DFT results

Ge2SnF8 in C2/m, 2D slab, N = 2 layers / optB88-vdW / hole mass (harmonic mean over directions) 2.662 m_e
Al4PAs2Sb in I-4 / r2SCAN / hole mass (harmonic mean over directions) 0.281 m_e
BaZrSn2O7 in C2 / mBJ / hole mass (harmonic mean over directions) 2.371 m_e
Mg2AgGaSe4 in I-42m / LDA / hole mass (harmonic mean over directions) 0.391 m_e / median energy of the optical transitions 5.169 eV
Cd3Zn2Se2Te3 in R3m / PBEsol / hole mass (harmonic mean over directions) 0.171 m_e / shear modulus (Hill average) 18.03 GPa / Young's modulus (Hill average) 48.13 GPa / elastic constant C11 76.69 GPa / elastic constant C12 35.62 GPa
Zn2YIn3Ge2N8 in C2 / PBEsol / hole mass (harmonic mean over directions) 0.363 m_e / median energy of the optical transitions 5.495 eV / energy of mixing from ZnY2GeN4 and ZnIn2GeN4 in the I-42m structure -4.96 meV/atom
PbSnSTe in Cm / r²SCAN+rVV10 / hole mass (harmonic mean over directions) 0.153 m_e
nickel pyrovanadate in C2/m / r2SCAN (remark: doubtful) / hole mass (harmonic mean over directions) 1.210 m_e
SrThCl6 in R-3 / TASK (remark: doubtful) / hole mass (harmonic mean over directions) 4.317 m_e
RaSr2S3 in P-3m1 / PBEsol / hole mass (harmonic mean over directions) 0.591 m_e / shear modulus (Hill average) 29.43 GPa / Young's modulus (Hill average) 73.53 GPa / elastic constant C11 83.61 GPa / elastic constant C12 26.16 GPa
InGaAl4N2P4 in Cm / r²SCAN-L / hole mass (harmonic mean over directions) 0.577 m_e / energy of mixing from InAl2NP2 and GaAl2NP2 in the Imm2 structure 1.160 meV/atom
CdSn5TeS5 in Cm / PBEsol (remark: doubtful: the gap is so narrow that the bands may be inverted) / hole mass (harmonic mean over directions) 0.180 m_e
BaSrCa2Sn2 in Pmn21 / PBEsol (remark: doubtful: the gap is so narrow that the bands may be inverted) / hole mass (harmonic mean over directions) 0.348 m_e
Rb5K3Th2Se8 in P1 / PBEsol (remark: doubtful) / hole mass (harmonic mean over directions) 1.313 m_e
Ba8As4SeS in F-43m / r²SCAN+D3(BJ) / hole mass (harmonic mean over directions) 1.667 m_e
MgPbTeSe in P-1 / PBEsol / hole mass (harmonic mean over directions) 1.148 m_e
Ca2CdBi2 in Cmc21 / r2SCAN / hole mass (harmonic mean over directions) 0.103 m_e
GaAlS3 in Cmc21 / PBEsol+D3 / hole mass (harmonic mean over directions) 1.241 m_e
SnH2F2 in P21, 2D slab, N = 2 layers / rVV10 / hole mass (harmonic mean over directions) 2.323 m_e
SnAt2 in P63mc, sheet, 2 layers / rVV10 / hole mass (harmonic mean over directions) 0.904 m_e
indium monotelluride in R-3m, 2D slab, thickness 1 layer / optB86b-vdW / hole mass (harmonic mean over directions) 3.006 m_e
Li2BaGeO4 in I-42m / rVV10 (remark: doubtful) / hole mass (harmonic mean over directions) 1.225 m_e
Sn2InSbTe5 in Cmc21, 2D slab, thickness 1 layer / vdW-DF-C09 / hole mass (harmonic mean over directions) 0.630 m_e
BaBi2F12 in P-1, 2D slab, N = 2 layers / HSE06+D3(BJ) (remark: doubtful) / hole mass (harmonic mean over directions) 5.539 m_e